First-principles data

CsNa2GaF6 [R3]
functional: HSE06
calculated least direct gap: 8.17 eV
calculated band gap with spin-orbit coupling: 8.01 eV

MgIrNbO6 [P42nm]
functional: r2SCAN
calculated least direct gap: 0.37 eV

Pb2CdUO6 [P21/c]
functional: HSE06
calculated least direct gap: 3.25 eV
calculated band gap with spin-orbit coupling: 2.99 eV
calculated least direct gap with spin-orbit coupling: 3.02 eV

RaEu2F8 [C2/m]
functional: HSE06
calculated least direct gap: 5.25 eV

Cs3Pb2I3Br4 [Immm]
functional: HSE06
calculated least direct gap: 2.38 eV
calculated band gap with spin-orbit coupling: 1.43 eV
calculated least direct gap with spin-orbit coupling: 1.43 eV

C28H24N2O4S2 [P-1]
functional: HSE06
calculated least direct gap: 3.45 eV
calculated band gap with spin-orbit coupling: 3.45 eV

MoC4O4F6 [P-1]
functional: r2SCAN+U+rVV10
calculated least direct gap: 3.54 eV

antifluorite potassium chloroplatinate [Fm-3m]
functional: GW (G0W0@r2SCAN)
calculated least direct gap: 4.18 eV
quasiparticle weight at valence top: 0.77
quasiparticle weight at conduction bottom: 0.79
calculated band gap with spin-orbit coupling: 4.05 eV
calculated least direct gap with spin-orbit coupling: 4.05 eV